Task: estimate the B3LYP result for As6Ga5In (space group P3m1) (in the InGa5P6 lattice).
Answer: theoretical electronic band gap 1.69 eV

Q: What does B1WC give for ordered Cd0.25Zn0.75Se0.75Te0.25 (space group P3m1) (ε_[11-20] = +0.75%, uniaxial)?
A: The theoretical electronic band gap is 0.65 eV.